Computed values

With rVV10, we obtain for ruthenium tetroxide (I-42m) (under 6 GPa) a calculated smallest direct gap of 1.897 eV.
Calculations on Rb2BeO2 (I4/mmm) with PBEsol+D3(BJ) yield an electron effective mass of 0.43 m_e.
Calculations on chalcopyrite ZnGeSb2 (I-42d) with r2SCAN-L (remark: doubtful: the gap is so narrow that the bands may be crossed or inverted) yield a calculated band gap of 0.04 eV.
With HSEsol, we obtain for MgLaAg2Al (I-4m2) a calculated band gap of 0.00 eV.
Calculations on Pt5Ag3 (Cmmm) with DFT-PBEsol yield an elastic Debye temperature of 249.4 K.
Calculations on MoRuSi (I4mm) with DFT-PBEsol yield a volume of 13.3 Å³/atom.
Calculations on Rb2ZnGeTe4 (I-42m) with DFT-HSE06 yield a formation energy of -0.70 eV/atom.
With PET-OMat-S (machine-learned potential), we obtain for cesium magnesium bromide (P63/mmc) (remark: without LO-TO splitting) a highest zone-center phonon of 309 cm-1.
With PET-OMAD-S (machine-learned potential), we obtain for SrMg2SnSi (I4mm) (remark: without LO-TO splitting) a highest zone-center phonon of 308 cm-1.
Calculations on Ca4H6BrCl (C2/m) with r2SCAN+D3(BJ) yield a mean electronic relative permittivity of 4.326 and a long-wavelength refractive index (mean over directions) of 2.080.
With DFT-r2SCAN, we obtain for Sr2RuRhFe2Si4 (C222) a density of states within about 0.2 eV of the Fermi level of 0.601 states/eV per atom.
With DFT-HSE06, we obtain for MgHf2C (P63/mmc) (remark: doubtful: it includes the strain energy of another functional's geometry) a formation energy of -0.55 eV/atom.
Calculations on nickel diselenide (P-3m1) (-1.2% biaxial strain parallel to (0001)) with rVV10 yield a lowest optical phonon at the zone centre (negative if imaginary) of 119.2 cm⁻¹.
With DFT (LDA), we obtain for ZrTi2S3Se3 (P3m1) a density of states within about 0.2 eV of the Fermi level of 0.210 states/eV per atom.
With MS0, we obtain for Au7Zn (Fm-3m) a density of states within about 0.2 eV of the Fermi level of 0.313 states/eV per atom.
With DFT-PBEsol, we obtain for KAg3Se2 (P-3m1) an elastic Debye temperature of 141.5 K.
Calculations on Sc2AlN3 (Immm) (-1% uniaxial strain parallel to [001]) with DFT-r2SCAN yield a calculated band gap of 0.91 eV.
Calculations on Cd2AsI (I-42d) (under 3 GPa) with optB88-vdW yield a volume of 32.4 Å³/atom.
Calculations on LaZn2Ga3 (P6/mmm) with DFT-PBEsol yield a formation energy of -0.36 eV/atom.
Calculations on Rb2CaMgBi2 (P-4m2) with DD-r2SCANH yield a calculated band gap of 1.52 eV.
With WC, we obtain for W2PtPd3 (Pmm2) a density of states within about 0.2 eV of the Fermi level of 0.563 states/eV per atom.
With r2SCAN+rVV10, we obtain for Nb3Co2Cu (P-3m1) a volume of 14.1 Å³/atom.
Calculations on CoNiCu10 (C2/m) with DFT-r2SCAN yield a volume of 11.4 Å³/atom.
With DFT-HSE06, we obtain for Rb3TeF (Pm-3m) (+3% biaxial strain parallel to (001)) a calculated smallest direct gap of 2.692 eV, an energy relative to the unstrained cell of 7.403 meV/atom and a mean in-plane stress, positive in tension of 1.081 GPa.
Calculations on Zr3Ru2NiGa3 (P-62m) with DFT-HSE06 yield a volume of 16.3 Å³/atom.
Calculations on Ca3GaO (Pm-3m) with r2SCAN+D4 yield a density of states within about 0.4 eV of the Fermi level of 0.530 states/eV per atom.
Calculations on BaCd4La (F-43m) with PET-OMat-S (machine-learned potential) yield a lowest optical phonon at the zone centre (negative if imaginary) of 57.46 cm⁻¹.
With PET-OMAD-S (machine-learned potential), we obtain for Ge6SiC (P3m1) a volume of 19.5 Å³/atom.
Calculations on ordered Hg0.25Cd0.75Te (I-42m) with DFT (LDA) yield a volume of 32.7 Å³/atom.
With DFT-PBEsol, we obtain for HfNbPd (P4/nmm) a density of states within about 0.2 eV of the Fermi level of 0.733 states/eV per atom, a shear modulus (Hill average) of 56.63 GPa, a Young's modulus (Hill average) of 152.1 GPa, an elastic constant C11 of 225.5 GPa, an elastic constant C12 of 120.7 GPa and an elastic constant C13 of 125.0 GPa.
With DFT-HSE06, we obtain for ordered Ba0.5Ca0.5NiSi (P4mm) a density of states within about 0.2 eV of the Fermi level of 0.463 states/eV per atom, a shear modulus (Hill average) of 21.03 GPa, a Young's modulus (Hill average) of 50.94 GPa, an elastic constant C11 of 85.32 GPa, an elastic constant C12 of 8.37 GPa and an elastic constant C13 of 19.09 GPa.
Calculations on Ge2BiAsSe5 (Cm) with DFT-HSE06 yield a volume of 27.0 Å³/atom.